* MoSi$_4$Ti$_3$ in Cmc2$_1$, V$_\text{Mo}^{×}$, 32-atom cell: HISS near-Fermi-level density of states (DOS, window half-width ≈ 0.4 eV) 0.335 states/eV per atom
* Ag2In3 in C2/m, (100) surface, 9.0 Å film: r²SCAN work function Φ 4.24 eV
* At$_4$Au$_2$Zn in I$\bar{4}$2m: GGA-PBEsol (remark: doubtful) ν$_{VRH}$ 0.333, transverse acoustic velocity v$_T$ in polycrystalline form 0.894 km/s, Θ$_D$ (elastic) 90.25 K
* TlInF3 in C2/m: HSE calculated smallest direct gap 3.679 eV, directional harmonic mean hole mass ⟨1/m$_h$*⟩⁻¹ 1.671 mₑ
* Ba$_3$NiO$_6$Zn$_2$ in C2: HISS calculated energy gap 3.86 eV
* Ba$_2$GaSe in Cmcm, (001) surface plane, 6.8 Å film: r²SCAN surface formation energy 0.60 J/m^2
* PtTi$_3$ in Pm$\bar{3}$n, Mo$_\text{Pt}$, 1 in 8: LDA near-Fermi-level density of states (DOS, window half-width ≈ 0.4 eV) 1.315 states/eV per atom
* O$_{12}$Y$_4$Zr$_3$ in R$\bar{3}$: GGA-PBEsol calculated smallest direct gap 3.966 eV
* In$_2$Zr, film with its surfaces parallel to the (001) planes, about 14 Å thick, with Zn for the outermost In: HSE near-Fermi-level density of states (DOS, window half-width ≈ 0.2 eV) 0.397 states/eV per atom
* NaNi$_{23}$Pt$_8$ in P4/mmm: MGGAC near-Fermi-level density of states (DOS, window half-width ≈ 0.4 eV) 0.979 states/eV per atom, spin polarization around the Fermi energy -70.34 %, maximum atom-resolved spin moment 0.992 μ_B
* Ca$_2$Ge$_4$IrRh in Amm2, Zn$_\text{Ge}$ (next to 1 Ge, 2 Ir and 1 Rh), 1 in 16: GGA-PBEsol near-Fermi-level density of states (DOS, window half-width ≈ 0.4 eV) 0.408 states/eV per atom
* Ag$_2$Ba$_3$Sn$_2$ in C2/m, (010) surface plane, 9.9 Å film: HSE near-Fermi-level density of states (DOS, window half-width ≈ 0.2 eV) 0.473 states/eV per atom